| crystal | space group | method | result |
|---|---|---|---|
| FeCo3Ga2 | P4/mmm | PET-OMat-S (machine-learned potential) | elastic stiffness c44 107.3 GPa; Voigt-Reuss-Hill Poisson ratio ν_VRH 0.319; longitudinal wave velocity of the polycrystalline aggregate 5.570 km/s; polycrystalline transverse sound velocity 2.870 km/s; Debye temperature Θ_D from the average sound velocity 419.5 K |
| Co9Fe | #187 | MEAM (force field) | elastic stiffness c44 69.16 GPa; Voigt-Reuss-Hill Poisson ratio ν_VRH 0.317 |
| Rb2SiH5F | #107 | PET-MAD-S 1.6+D3(BJ) (machine-learned potential) | elastic stiffness c44 8.71 GPa; Voigt-Reuss-Hill Poisson ratio ν_VRH 0.281; longitudinal wave velocity of the polycrystalline aggregate 3.477 km/s; polycrystalline transverse sound velocity 1.921 km/s; Debye temperature Θ_D from the average sound velocity 258.9 K |
| Sr2LaSc3Sn2O12 | R3 | MACE-MPA-0 (machine-learned potential) | elastic stiffness c44 63.34 GPa; highest Γ-point phonon frequency of the simulation cell 693.4 1/cm; E_mix (ref. SrLa2SnO6 and SrSc2SnO6, both R3) -16.97 meV/atom; Voigt-Reuss-Hill Poisson ratio ν_VRH 0.277; longitudinal wave velocity of the polycrystalline aggregate 6.311 km/s; polycrystalline transverse sound velocity 3.503 km/s |
| RhIrNb2 | #123 | SevenNet-l3i5 (machine-learned potential) | elastic stiffness c44 73.57 GPa; Voigt-Reuss-Hill Poisson ratio ν_VRH 0.404 |
| CaCsHCl2 | #123 | PET-MAD-S 1.6 (machine-learned potential) | elastic stiffness c44 15.77 GPa; Voigt-Reuss-Hill Poisson ratio ν_VRH 0.252; longitudinal wave velocity of the polycrystalline aggregate 4.020 km/s; polycrystalline transverse sound velocity 2.316 km/s; Debye temperature Θ_D from the average sound velocity 253.4 K |
| Zr2TiVC4 | R3m | PET-MAD-S 1.6 (machine-learned potential) | elastic stiffness c44 178.6 GPa; Voigt-Reuss-Hill Poisson ratio ν_VRH 0.207; longitudinal wave velocity of the polycrystalline aggregate 8.647 km/s; polycrystalline transverse sound velocity 5.256 km/s; Debye temperature Θ_D from the average sound velocity 769.8 K |
| Sn2NiRuTa2 | #122 | MACE-MPA-0 (machine-learned potential) | elastic stiffness c44 49.45 GPa; Voigt-Reuss-Hill Poisson ratio ν_VRH 0.361; longitudinal wave velocity of the polycrystalline aggregate 4.820 km/s; polycrystalline transverse sound velocity 2.248 km/s; Debye temperature Θ_D from the average sound velocity 283.4 K |